CuInTiZr (space group P4mm) was studied in MACE-MPA-0 (machine-learned potential) (remark: without LO-TO splitting), where its highest zone-center phonon frequency equals 197 cm⁻¹. CuSb3Zr2 (space group P-4m2) was studied in PET-OMat-S (machine-learned potential) (remark: without LO-TO splitting), where its highest zone-center phonon frequency equals 195 cm⁻¹. BiCsF6Rb2 (space group R3) was studied in HSEsol (remark: without LO-TO splitting), where its highest zone-center phonon frequency equals 436 cm⁻¹. Within PBEsol, As3LiTi2 (space group P-4m2) (remark: without LO-TO splitting) is found to have a highest zone-center phonon frequency of 439 cm⁻¹. CuFeN (space group P4/nmm) was studied in SevenNet-l3i5 (machine-learned potential) (remark: without LO-TO splitting), where its highest zone-center phonon frequency equals 651 cm⁻¹. Hf2PdSi2 (space group Immm) (at 1.5 GPa) was studied in HSE06 (remark: without LO-TO splitting), where its highest zone-center phonon frequency equals 465 cm⁻¹. Within r2SCAN, Br2Li5N (space group Immm) (at 8 GPa) (remark: without LO-TO splitting) is found to have a highest zone-center phonon frequency of 789 cm⁻¹. PdY3Zn2 (space group P4/mmm) was studied in HSE06 (remark: without LO-TO splitting), where its highest zone-center phonon frequency equals 171 cm⁻¹.